First-principles data

## HfO2 in Pca21, Mg on Hf's site, charge -1, spin 1/2, about C1 symmetry, nucleus: O with 3 Hf at 2.05 to 2.15 Å, 2.76 Å from the atom with the most spin
HSE06 hybrid DFT results
remark: this charge is never the stable one; the electron may be partly the host's own
¹⁷O HFC principal value A_ii (lowest in magnitude): -1.04 MHz
oxygen-17 hyperfine interaction tensor eigenvalue with the middle absolute value: -1.14 MHz
oxygen-17 hyperfine interaction tensor eigenvalue farthest from zero: -14.1 MHz
core correction A_1c to the ¹⁷O Fermi-contact hyperfine coupling: 3.36 MHz

## α-quartz SiO2 in P3221, As on Si's site next to S on O's site, charge 0, spin 1/2, about C1 symmetry, nucleus: O with 2 Si at 1.62 Å, 2.94 Å from the atom with the most spin
HSE06 hybrid DFT results
¹⁷O HFC principal value A_ii (lowest in magnitude): -4.42 MHz
oxygen-17 hyperfine interaction tensor eigenvalue with the middle absolute value: -4.43 MHz
oxygen-17 hyperfine interaction tensor eigenvalue farthest from zero: -9.15 MHz
core correction A_1c to the ¹⁷O Fermi-contact hyperfine coupling: 1.04 MHz

## HfSiO4 in I41/amd, vanadium (V, which isn't a vacancy) on Hf's site, charge 0, spin 1/2, about D2d symmetry, nucleus: O with 1 Si at 1.63 Å, 1 Hf at 2.11 Å and 1 V at 2.17 Å, 2.17 Å from the atom with the most spin, mean of 4 alike
HSE06 hybrid DFT results
¹⁷O HFC principal value A_ii (lowest in magnitude): 2.13 MHz
oxygen-17 hyperfine interaction tensor eigenvalue with the middle absolute value: 2.97 MHz
oxygen-17 hyperfine interaction tensor eigenvalue farthest from zero: 14.0 MHz
core correction A_1c to the ¹⁷O Fermi-contact hyperfine coupling: -3.60 MHz

## monoclinic ZrO2 in P2_1/c, No. 14, Ag_Zr center, charge 0, spin 1/2, about C1 symmetry, nucleus: O with 2 Zr at 2.08 to 2.12 Å and 1 O at 2.36 Å, with the most spin
HSE06 hybrid DFT results
remark: a lower, rearranged state exists
¹⁷O HFC principal value A_ii (lowest in magnitude): 73.4 MHz
oxygen-17 hyperfine interaction tensor eigenvalue with the middle absolute value: 75.6 MHz
oxygen-17 hyperfine interaction tensor eigenvalue farthest from zero: -282 MHz
core correction A_1c to the ¹⁷O Fermi-contact hyperfine coupling: 102 MHz

## β-Ga2O3 in C2/m, C on O's site next to Fe on Ga's site, charge +3, spin 2, on the Ga site with 6 O at a mean 2.00 Å and the O site with 3 Ga at a mean 1.87 Å, about Cs symmetry, nucleus: O with 3 Ga at 1.93 to 2.03 Å and 1 Fe at 1.97 Å, 1.97 Å from the atom with the most spin, mean of 2 alike
HSE06 hybrid DFT results
¹⁷O HFC principal value A_ii (lowest in magnitude): -5.83 MHz
oxygen-17 hyperfine interaction tensor eigenvalue with the middle absolute value: -7.38 MHz
oxygen-17 hyperfine interaction tensor eigenvalue farthest from zero: -11.3 MHz
core correction A_1c to the ¹⁷O Fermi-contact hyperfine coupling: 1.97 MHz

## B4 OZn, substitutional Tc on the Zn site, charge +1, spin 2, about Cs symmetry, nucleus: O with 3 Zn at 1.95 to 1.98 Å and 1 Tc at 2.19 Å, 2.19 Å from the atom with the most spin
HSE06 hybrid DFT results
¹⁷O HFC principal value A_ii (lowest in magnitude): -17.5 MHz
oxygen-17 hyperfine interaction tensor eigenvalue with the middle absolute value: -20.1 MHz
oxygen-17 hyperfine interaction tensor eigenvalue farthest from zero: -25.4 MHz
core correction A_1c to the ¹⁷O Fermi-contact hyperfine coupling: 3.93 MHz

## sapphire (Al2O3), (Zn_Al + Cu_i) complex, charge +1, spin 1/2, about C1 symmetry, nucleus: O with 3 Al at 1.86 to 2.07 Å, 1 Cu at 1.95 Å and 1 Zn at 2.13 Å, 1.95 Å from the atom with the most spin
HSE06 hybrid DFT results
¹⁷O HFC principal value A_ii (lowest in magnitude): -19.4 MHz
oxygen-17 hyperfine interaction tensor eigenvalue with the middle absolute value: -19.5 MHz
oxygen-17 hyperfine interaction tensor eigenvalue farthest from zero: -65.5 MHz
core correction A_1c to the ¹⁷O Fermi-contact hyperfine coupling: 11.8 MHz

## HfZrO4 in Pc, No. 7, Y_Hf center, polar orthorhombic phase, Hf and Zr in alternate (001) planes, charge +1, spin 1, about C1 symmetry, nucleus: O with 1 Hf at 2.01 Å, 1 Zr at 2.13 Å and 1 Y at 2.40 Å, 2.36 Å from the atom with the most spin
HSE06 hybrid DFT results
remark: a lower, rearranged state exists; the defect's images may have set the spin's place
¹⁷O HFC principal value A_ii (lowest in magnitude): 5.80 MHz
oxygen-17 hyperfine interaction tensor eigenvalue with the middle absolute value: 7.03 MHz
oxygen-17 hyperfine interaction tensor eigenvalue farthest from zero: -68.3 MHz
core correction A_1c to the ¹⁷O Fermi-contact hyperfine coupling: 21.7 MHz

## C-type Y2O3, (Hf_Y + H_i) complex, charge +1, spin 1/2, on the Y site with 6 O at a mean 2.28 Å, about C1 symmetry, nucleus: O with 4 Y at 2.24 to 2.32 Å and 1 H at 2.55 Å, 2.55 Å from the atom with the most spin
HSE06 hybrid DFT results
remark: this charge is never the stable one
¹⁷O HFC principal value A_ii (lowest in magnitude): -3.88 MHz
oxygen-17 hyperfine interaction tensor eigenvalue with the middle absolute value: -3.97 MHz
oxygen-17 hyperfine interaction tensor eigenvalue farthest from zero: -26.8 MHz
core correction A_1c to the ¹⁷O Fermi-contact hyperfine coupling: 6.31 MHz

## B1 MgO, (Li_Mg + N_O) complex, charge +1, spin 1/2, about C1 symmetry, nucleus: O with 5 Mg at 2.02 to 2.07 Å and 1 Li at 2.30 Å, 2.73 Å from the atom with the most spin
HSE06 hybrid DFT results
remark: this charge is never the stable one
¹⁷O HFC principal value A_ii (lowest in magnitude): 0.42 MHz
oxygen-17 hyperfine interaction tensor eigenvalue with the middle absolute value: 0.48 MHz
oxygen-17 hyperfine interaction tensor eigenvalue farthest from zero: -12.8 MHz
core correction A_1c to the ¹⁷O Fermi-contact hyperfine coupling: 3.40 MHz

## zircon (ZrSiO4), (N_O + V_O) complex, charge 0, spin 1/2, about Cs symmetry, nucleus: O with 1 Si at 1.63 Å and 2 Zr at 2.16 to 2.24 Å, 3.54 Å from the atom with the most spin, mean of 2 alike
HSE06 hybrid DFT results
remark: this charge is never the stable one
¹⁷O HFC principal value A_ii (lowest in magnitude): -3.28 MHz
oxygen-17 hyperfine interaction tensor eigenvalue with the middle absolute value: -3.39 MHz
oxygen-17 hyperfine interaction tensor eigenvalue farthest from zero: -10.7 MHz
core correction A_1c to the ¹⁷O Fermi-contact hyperfine coupling: 1.73 MHz

## bixbyite In2O3 in Ia-3, No. 206, (C_O + F_O) complex, charge 0, spin 1/2, about C1 symmetry, nucleus: O with 4 In at 2.14 to 2.33 Å, 2.79 Å from the atom with the most spin
HSE06 hybrid DFT results
remark: this charge is never the stable one
¹⁷O HFC principal value A_ii (lowest in magnitude): -28.0 MHz
oxygen-17 hyperfine interaction tensor eigenvalue with the middle absolute value: -28.5 MHz
oxygen-17 hyperfine interaction tensor eigenvalue farthest from zero: -75.0 MHz
core correction A_1c to the ¹⁷O Fermi-contact hyperfine coupling: 12.9 MHz

## tetragonal SrTiO3, Os_Ti center, charge +3, spin 1/2, about C1 symmetry, nucleus: O with 1 Os at 1.87 Å, 1 Ti at 2.16 Å and 2 Sr at 2.81 to 2.82 Å, 1.87 Å from the atom with the most spin, mean of 2 alike
HSE06 hybrid DFT results
remark: some of the distortion may be the host's own
¹⁷O HFC principal value A_ii (lowest in magnitude): 10.1 MHz
oxygen-17 hyperfine interaction tensor eigenvalue with the middle absolute value: 10.7 MHz
oxygen-17 hyperfine interaction tensor eigenvalue farthest from zero: -41.7 MHz
core correction A_1c to the ¹⁷O Fermi-contact hyperfine coupling: 14.0 MHz

## rutile SnO2 in P4_2/mnm, No. 136, Mn_Sn center, charge 0, spin 3/2, about D2h symmetry, nucleus: O with 3 Sn at 2.05 to 2.07 Å, 3.8 Å from the atom with the most spin, mean of 4 alike
HSE06 hybrid DFT results
¹⁷O HFC principal value A_ii (lowest in magnitude): -0.86 MHz
oxygen-17 hyperfine interaction tensor eigenvalue with the middle absolute value: -1.03 MHz
oxygen-17 hyperfine interaction tensor eigenvalue farthest from zero: -1.83 MHz
core correction A_1c to the ¹⁷O Fermi-contact hyperfine coupling: 0.13 MHz